Relaxed structures from a DFT study of SF6 adsorbed on bare Pd(111)

They can include metastable forms and reference structures, such as a clean host or a free molecule. Learned potentials proposed many of the starting structures, and made any amorphous part.

A slab (F6Pd64S), relaxed in r2SCAN+rVV10 with the first 32 atoms held:
71
Lattice="11.0037 0 0 -5.5019 9.5295 0 0 0 28" pbc="T T F"
Pd 0 1.589 5
Pd 2.751 1.589 5
Pd 5.503 1.589 5
Pd 8.254 1.589 5
Pd -1.375 3.971 5
Pd 1.375 3.971 5
Pd 4.127 3.971 5
Pd 6.878 3.971 5
Pd -2.751 6.354 5
Pd 0 6.354 5
Pd 2.751 6.354 5
Pd 5.503 6.354 5
Pd -4.127 8.736 5
Pd -1.375 8.736 5
Pd 1.375 8.736 5
Pd 4.127 8.736 5
Pd 1.375 0.794 7.246
Pd 4.127 0.794 7.246
Pd 6.878 0.794 7.246
Pd 9.629 0.794 7.246
Pd 0 3.177 7.246
Pd 2.751 3.177 7.246
Pd 5.503 3.177 7.246
Pd 8.254 3.177 7.246
Pd -1.375 5.559 7.246
Pd 1.375 5.559 7.246
Pd 4.127 5.559 7.246
Pd 6.878 5.559 7.246
Pd -2.751 7.942 7.246
Pd 0 7.942 7.246
Pd 2.751 7.942 7.246
Pd 5.503 7.942 7.246
Pd 0.002 -0.001 9.481
Pd 5.503 0 9.481
Pd 8.254 0 9.482
Pd -1.374 2.382 9.481
Pd 1.377 2.382 9.477
Pd 4.129 2.383 9.478
Pd 6.879 2.382 9.481
Pd -2.75 4.765 9.481
Pd 0.001 4.765 9.48
Pd 2.752 4.765 9.479
Pd 5.504 4.765 9.48
Pd -4.125 7.146 9.481
Pd -1.374 7.147 9.481
Pd 1.377 7.147 9.481
Pd 4.128 7.147 9.481
Pd -2.749 9.528 9.479
Pd 0.01 1.582 11.735
Pd 2.764 1.58 11.728
Pd 5.515 1.582 11.737
Pd 8.264 1.582 11.739
Pd -1.365 3.965 11.739
Pd 1.386 3.967 11.732
Pd 4.14 3.966 11.735
Pd 6.889 3.965 11.739
Pd -2.739 6.347 11.739
Pd 0.011 6.348 11.739
Pd 2.763 6.348 11.738
Pd 5.514 6.347 11.739
Pd -4.115 8.728 11.738
Pd -1.363 8.729 11.739
Pd 1.387 8.73 11.739
Pd 4.138 8.729 11.739
F 1.284 1.535 14.737
F 3.264 2.56 14.685
F 1.385 3.763 14.731
S 2.001 2.62 15.631
F 2.616 1.48 16.522
F 2.717 3.705 16.516
F 0.74 2.68 16.568

A slab (F6Pd64S), relaxed in r2SCAN+rVV10 with the first 32 atoms held:
71
Lattice="11.0037 0 0 -5.5019 9.5295 0 0 0 28" pbc="T T F"
Pd 0 1.589 5
Pd 2.751 1.589 5
Pd 5.503 1.589 5
Pd 8.254 1.589 5
Pd -1.375 3.971 5
Pd 1.375 3.971 5
Pd 4.127 3.971 5
Pd 6.878 3.971 5
Pd -2.751 6.354 5
Pd 0 6.354 5
Pd 2.751 6.354 5
Pd 5.503 6.354 5
Pd -4.127 8.736 5
Pd -1.375 8.736 5
Pd 1.375 8.736 5
Pd 4.127 8.736 5
Pd 1.375 0.794 7.246
Pd 4.127 0.794 7.246
Pd 6.878 0.794 7.246
Pd 9.629 0.794 7.246
Pd 0 3.177 7.246
Pd 2.751 3.177 7.246
Pd 5.503 3.177 7.246
Pd 8.254 3.177 7.246
Pd -1.375 5.559 7.246
Pd 1.375 5.559 7.246
Pd 4.127 5.559 7.246
Pd 6.878 5.559 7.246
Pd -2.751 7.942 7.246
Pd 0 7.942 7.246
Pd 2.751 7.942 7.246
Pd 5.503 7.942 7.246
Pd 0.001 0 9.481
Pd 2.751 0 9.479
Pd 5.504 0 9.479
Pd 8.255 0 9.481
Pd -1.374 2.381 9.481
Pd 1.377 2.382 9.481
Pd 4.128 2.382 9.481
Pd 6.879 2.382 9.481
Pd -2.75 4.764 9.479
Pd 0.001 4.764 9.479
Pd 2.752 4.765 9.481
Pd 5.503 4.764 9.481
Pd -4.126 7.147 9.479
Pd -1.374 7.147 9.476
Pd 1.377 7.147 9.479
Pd 4.128 7.147 9.481
Pd 0.011 1.582 11.739
Pd 2.762 1.583 11.738
Pd 5.513 1.583 11.738
Pd 8.264 1.582 11.739
Pd -1.364 3.964 11.737
Pd 1.387 3.964 11.739
Pd 4.137 3.965 11.739
Pd 6.888 3.964 11.738
Pd -2.742 6.346 11.731
Pd 0.013 6.346 11.731
Pd 2.763 6.347 11.738
Pd 5.512 6.347 11.738
Pd -4.116 8.73 11.737
Pd -1.365 8.732 11.731
Pd 1.388 8.73 11.737
Pd 4.137 8.729 11.739
F -1.322 5.827 14.724
F -2.564 7.678 14.734
F -0.34 7.828 14.715
S -1.401 7.111 15.639
F -0.239 6.544 16.533
F -1.48 8.394 16.544
F -2.461 6.395 16.552

A slab (F6Pd64S), relaxed in r2SCAN+rVV10 with the first 32 atoms held:
71
Lattice="11.0037 0 0 -5.5019 9.5295 0 0 0 28" pbc="T T F"
Pd 0 1.589 5
Pd 2.751 1.589 5
Pd 5.503 1.589 5
Pd 8.254 1.589 5
Pd -1.375 3.971 5
Pd 1.375 3.971 5
Pd 4.127 3.971 5
Pd 6.878 3.971 5
Pd -2.751 6.354 5
Pd 0 6.354 5
Pd 2.751 6.354 5
Pd 5.503 6.354 5
Pd -4.127 8.736 5
Pd -1.375 8.736 5
Pd 1.375 8.736 5
Pd 4.127 8.736 5
Pd 1.375 0.794 7.246
Pd 4.127 0.794 7.246
Pd 6.878 0.794 7.246
Pd 9.629 0.794 7.246
Pd 0 3.177 7.246
Pd 2.751 3.177 7.246
Pd 5.503 3.177 7.246
Pd 8.254 3.177 7.246
Pd -1.375 5.559 7.246
Pd 1.375 5.559 7.246
Pd 4.127 5.559 7.246
Pd 6.878 5.559 7.246
Pd -2.751 7.942 7.246
Pd 0 7.942 7.246
Pd 2.751 7.942 7.246
Pd 5.503 7.942 7.246
Pd 0.001 0 9.482
Pd 2.751 0.001 9.481
Pd 5.503 0 9.481
Pd 8.255 0 9.481
Pd -1.374 2.382 9.481
Pd 1.377 2.382 9.481
Pd 4.128 2.383 9.481
Pd 6.879 2.382 9.481
Pd -2.75 4.765 9.481
Pd 0.001 4.763 9.477
Pd 2.752 4.765 9.48
Pd 5.503 4.765 9.481
Pd -4.126 7.147 9.481
Pd -1.376 7.148 9.477
Pd 1.378 7.148 9.477
Pd 4.128 7.147 9.481
Pd 0.011 1.583 11.739
Pd 2.762 1.583 11.739
Pd 5.513 1.583 11.739
Pd 8.264 1.583 11.739
Pd -1.365 3.964 11.737
Pd 1.387 3.965 11.736
Pd 4.137 3.966 11.739
Pd 6.888 3.965 11.739
Pd -2.741 6.348 11.736
Pd 0.011 6.348 11.722
Pd 2.763 6.348 11.736
Pd 5.512 6.348 11.739
Pd -4.116 8.73 11.739
Pd -1.365 8.731 11.736
Pd 1.387 8.732 11.737
Pd 4.137 8.73 11.739
F -0.102 5.086 14.74
F -1.177 7.039 14.744
F 1.052 6.993 14.731
S -0.07 6.374 15.653
F 1.035 5.71 16.551
F -1.192 5.756 16.565
F -0.038 7.662 16.555

A slab (F6Pd64S), relaxed in rev-vdW-DF2 with the first 32 atoms held:
71
Lattice="11.0752 0 0 -5.5376 9.5914 0 0 0 28.182" pbc="T T F"
Pd 0 1.599 5.033
Pd 2.769 1.599 5.033
Pd 5.539 1.599 5.033
Pd 8.308 1.599 5.033
Pd -1.384 3.997 5.033
Pd 1.384 3.997 5.033
Pd 4.154 3.997 5.033
Pd 6.923 3.997 5.033
Pd -2.769 6.395 5.033
Pd 0 6.395 5.033
Pd 2.769 6.395 5.033
Pd 5.539 6.395 5.033
Pd -4.154 8.793 5.033
Pd -1.384 8.793 5.033
Pd 1.384 8.793 5.033
Pd 4.154 8.793 5.033
Pd 1.384 0.799 7.293
Pd 4.154 0.799 7.293
Pd 6.923 0.799 7.293
Pd 9.692 0.799 7.293
Pd 0 3.198 7.293
Pd 2.769 3.198 7.293
Pd 5.539 3.198 7.293
Pd 8.308 3.198 7.293
Pd -1.384 5.595 7.293
Pd 1.384 5.595 7.293
Pd 4.154 5.595 7.293
Pd 6.923 5.595 7.293
Pd -2.769 7.994 7.293
Pd 0 7.994 7.293
Pd 2.769 7.994 7.293
Pd 5.539 7.994 7.293
Pd 2.765 0.002 9.541
Pd 5.534 0.002 9.541
Pd 8.303 0.002 9.541
Pd 11.072 0.001 9.541
Pd 1.381 2.399 9.539
Pd 4.15 2.4 9.54
Pd 6.919 2.4 9.541
Pd 9.688 2.399 9.539
Pd -0.003 4.798 9.537
Pd 2.766 4.798 9.539
Pd 5.534 4.798 9.541
Pd 8.302 4.798 9.539
Pd -1.388 7.196 9.54
Pd 1.381 7.196 9.54
Pd 4.15 7.196 9.54
Pd 6.919 7.196 9.541
Pd 0.002 1.596 11.807
Pd 2.771 1.597 11.809
Pd 5.539 1.597 11.809
Pd 8.308 1.597 11.809
Pd -1.385 3.995 11.801
Pd 1.388 3.995 11.801
Pd 4.155 3.995 11.809
Pd 6.923 3.995 11.809
Pd -2.768 6.394 11.809
Pd 0.002 6.394 11.805
Pd 2.771 6.394 11.809
Pd 5.539 6.393 11.81
Pd -4.151 8.791 11.81
Pd -1.383 8.791 11.81
Pd 1.386 8.791 11.81
Pd 4.155 8.791 11.81
F 1.035 3.707 14.972
F -1.219 3.809 14.963
F -0.003 5.708 15.04
S -0.067 4.375 15.915
F -0.132 3.041 16.782
F 1.083 4.939 16.86
F -1.169 5.041 16.851

A slab (F6Pd64S), relaxed in vdW-DF2 with the first 32 atoms held:
71
Lattice="11.5682 0 0 -5.7841 10.0183 0 0 0 29.4364" pbc="T T F"
Pd 0 1.671 5.257
Pd 2.892 1.671 5.257
Pd 5.785 1.671 5.257
Pd 8.677 1.671 5.257
Pd -1.446 4.175 5.257
Pd 1.445 4.175 5.257
Pd 4.339 4.175 5.257
Pd 7.231 4.175 5.257
Pd -2.892 6.68 5.257
Pd 0 6.68 5.257
Pd 2.892 6.68 5.257
Pd 5.785 6.68 5.257
Pd -4.339 9.184 5.257
Pd -1.446 9.184 5.257
Pd 1.445 9.184 5.257
Pd 4.339 9.184 5.257
Pd 1.445 0.835 7.618
Pd 4.339 0.835 7.618
Pd 7.231 0.835 7.618
Pd 10.123 0.835 7.618
Pd 0 3.34 7.618
Pd 2.892 3.34 7.618
Pd 5.785 3.34 7.618
Pd 8.677 3.34 7.618
Pd -1.446 5.844 7.618
Pd 1.445 5.844 7.618
Pd 4.339 5.844 7.618
Pd 7.231 5.844 7.618
Pd -2.892 8.349 7.618
Pd 0 8.349 7.618
Pd 2.892 8.349 7.618
Pd 5.785 8.349 7.618
Pd -0.001 0.001 9.963
Pd 2.891 0.001 9.963
Pd 5.783 0.001 9.963
Pd 8.675 0.001 9.963
Pd -1.447 2.505 9.962
Pd 1.445 2.505 9.961
Pd 4.337 2.506 9.963
Pd 7.229 2.506 9.963
Pd -2.893 5.01 9.962
Pd -0.001 5.01 9.959
Pd 2.892 5.01 9.961
Pd 5.783 5.01 9.963
Pd -4.339 7.515 9.963
Pd -1.447 7.515 9.961
Pd 1.445 7.515 9.961
Pd 4.337 7.515 9.962
Pd 0.007 1.663 12.33
Pd 2.9 1.664 12.332
Pd 5.791 1.666 12.332
Pd 8.682 1.664 12.332
Pd -1.446 4.167 12.321
Pd 1.46 4.167 12.32
Pd 4.348 4.171 12.332
Pd 7.235 4.171 12.332
Pd -2.888 6.677 12.33
Pd 0.007 6.684 12.32
Pd 2.902 6.677 12.329
Pd 5.791 6.676 12.332
Pd -4.331 9.18 12.332
Pd -1.441 9.182 12.332
Pd 1.454 9.182 12.332
Pd 4.346 9.18 12.332
F 1.176 4.329 15.382
F -1.138 4.363 15.382
F 0.049 6.35 15.369
S 0.029 5.02 16.334
F 0.009 3.693 17.277
F -1.115 5.71 17.264
F 1.194 5.675 17.264
